Formula	Symmetry	System	Method	Remark	Result
Ta8Mo	I4/mmm	N_i[0], 27-atom cell	rev-vdW-DF2	doubtful	DOS near EF (about ±0.4 eV) 1.029 states/eV per atom
Ru3Co6Cu5	P3m1	Rh_Co (site 5 of 6), 16.7% Rh	DFT-PBEsol	doubtful	DOS near EF (about ±0.4 eV) 0.998 states/eV per atom; near-EF spin polarization -18.84 %; total magnetization of the cell 5.723 μ_B; largest single-site spin moment (m_max) 1.747 μ_B
ZrNiCuAl	F-43m	Fe_Cu, 1 in 8	DFT-HSE06	-	DOS near EF (about ±0.4 eV) 0.289 states/eV per atom; near-EF spin polarization -13.84 %
A15 V3Pd	-	-	DFT-HSE06	-	DOS near EF (about ±0.4 eV) 0.895 states/eV per atom
Ta7Mo	P4/mmm	W substituting for Mo, 1 in 4	DFT-r2SCAN	-	DOS near EF (about ±0.4 eV) 1.144 states/eV per atom
Ag6GaAl	P4/mmm	Mg substituting for Ag (next to 8 Ag and 4 Ga), 1 in 24	r²SCAN+D3(BJ)	-	DOS near EF (about ±0.4 eV) 0.286 states/eV per atom
HfTiN	P3m1	O substituting for N, 1 in 9	r²SCAN+D3(BJ)-ATM	-	DOS near EF (about ±0.4 eV) 0.661 states/eV per atom
Ta2WPt	Ama2	-	BEEF-vdW	-	DOS near EF (about ±0.4 eV) 1.010 states/eV per atom; alloy formation enthalpy from the Pm-3n parent compounds W3Pt and Ta3Pt -6.745 meV atom⁻¹
Ge5Se3S3	Cm	-	DFT (LDA)	-	DOS near EF (about ±0.4 eV) 0.391 states/eV per atom
La2Rh4Ge3Si	P-4m2	V_Ge[0] (4-fold site), 40-atom cell	DFT-r2SCAN	-	DOS near EF (about ±0.4 eV) 0.554 states/eV per atom
ZrIrAs	Imm2	Zr_As[0], 24-atom cell	DFT-PBEsol	-	DOS near EF (about ±0.4 eV) 0.478 states/eV per atom
SrMgAuAg	R3m	La_Sr, 1 in 13	r²SCAN+SOC	-	DOS near EF (about ±0.4 eV) 0.437 states/eV per atom
Zr4AsS5	C2/m	-	r²SCAN+D3(BJ)-ATM	-	DOS near EF (about ±0.4 eV) 0.416 states/eV per atom
Cu3AsS2Se2	Fmm2	P substituting for As, 1 in 4	r²SCAN+D3(BJ)	-	DOS near EF (about ±0.4 eV) 0.219 states/eV per atom
C14 Laves phase NbCo2	-	Hf_Nb, 1 in 12	BEEF-vdW	-	DOS near EF (about ±0.4 eV) 1.547 states/eV per atom; near-EF spin polarization -14.11 %; total magnetization of the cell 18.09 μ_B; largest single-site spin moment (m_max) 1.146 μ_B
Cu2SiTe3	Cm	Cu_Si[0], 30-atom cell	r²SCAN+SOC	-	DOS near EF (about ±0.4 eV) 0.321 states/eV per atom
VCo2Ga	Fm-3m	-	DFT (LDA)	-	DOS near EF (about ±0.4 eV) 0.999 states/eV per atom; near-EF spin polarization 19.14 %
Zr2Ti2VC5	R-3m	neutral V vacancy, 40-atom cell	LAK	-	DOS near EF (about ±0.4 eV) 0.248 states/eV per atom
La4SiP2Se	P-1	-	DFT-PBEsol	-	DOS near EF (about ±0.4 eV) 0.360 states/eV per atom
MgScCu2Ga2	P-3m1	-	SOGGA	-	DOS near EF (about ±0.4 eV) 0.418 states/eV per atom
W3Ni2N	P4132	neutral W vacancy, 24-atom cell	DFT-r2SCAN	-	DOS near EF (about ±0.4 eV) 0.673 states/eV per atom
BaMnP	P4/nmm	-	DFT-PBEsol	-	DOS near EF (about ±0.4 eV) 0.783 states/eV per atom; near-EF spin polarization -24.68 %; largest single-site spin moment (m_max) 1.512 μ_B
Pd2Sb	Cc	-	r²SCAN+SOC	-	DOS near EF (about ±0.4 eV) 0.285 states/eV per atom
Ti6Ir5	Cmmm	Ir_i[0], 33-atom cell	DFT-HSE06	-	DOS near EF (about ±0.4 eV) 0.475 states/eV per atom
Y6SbTe3S2	C2/m	V_Y[0] (site 1 of 2), 36-atom cell	DFT-r2SCAN	-	DOS near EF (about ±0.4 eV) 0.380 states/eV per atom
V3Mo5	P4/mmm	W_V (site 1 of 2), 1 in 12	DFT-r2SCAN	-	DOS near EF (about ±0.4 eV) 0.562 states/eV per atom
MgAgF4	P21/c	V_F[0] (3-fold site), 24-atom cell	r²SCAN+SOC	doubtful: the average over energy may be far from the value at the Fermi level itself, and can even change the other way	DOS near EF (about ±0.4 eV) 0.345 states/eV per atom
MgZr4Cu	P4/mmm	-	DFT-PBEsol	-	DOS near EF (about ±0.4 eV) 0.840 states/eV per atom
Cr23C6	Fm-3m	Cl substituting for C, 1 in 6	HISS	-	DOS near EF (about ±0.4 eV) 0.454 states/eV per atom
Sc2AgGa2	P4/mbm	neutral Sc vacancy, 30-atom cell	DFT-r2SCAN	-	DOS near EF (about ±0.4 eV) 0.627 states/eV per atom
Ag2CuSnSe4	I-4	Ag_i[0], 32-atom cell	GAM	-	DOS near EF (about ±0.4 eV) 0.504 states/eV per atom
Sc3RhZn8	Cm	-	r²SCAN+SOC	-	DOS near EF (about ±0.4 eV) 0.470 states/eV per atom